r2SCAN predicts that the (211) facet of molybdenum boride Mo3B2 (space group P4/mbm) has a workfunction of 4.42 eV.
r2SCAN gives the (10-14) facet of SrGe(BO3)2 (space group R-3) a valence band maximum below the vacuum level of 6.59 eV.
r²SCAN+U gives V2SiO5 (space group Fddd) an enthalpy of formation of -2.75 eV/atom.
r²SCAN+rVV10 predicts that the chromium molybdenum telluride CrMoTe4 (space group P-6m2) has a V/N of 26.4 Å³/atom.